Simulation summary

When CsNaAsH (P3m1) is calculated with r²SCAN+rVV10, the energy separation between the two highest valence bands is 0.00 eV. We ran r²SCAN+rVV10 on tetragonal Ba2RhPtN (P4/mmm) (remark: metallic, and in good metals electrons carry most of the heat) and found that its bulk modulus divided by modulus of rigidity is 2.27, its longitudinal wave speed cL is 3.81 km s⁻¹, its sound velocity vT (shear mode) is 2.01 km s⁻¹, its mean sound velocity vm is 2.24 km s⁻¹, its characteristic Debye temperature Θ is 232 K and its amorphous limit of the lattice thermal conductivity is 0.53 W/(m K). When tetragonal Ta5Mo4Cr (P4/mmm) is calculated with DFT-r2SCAN, the position of the reflectivity dip is 530 nm and the R_min at the reflectivity dip is 49 %. When orthorhombic Y2Ni9Al (Cmmm) is calculated with DFT-r2SCAN, the formation energy per atom is -0.4 eV per atom.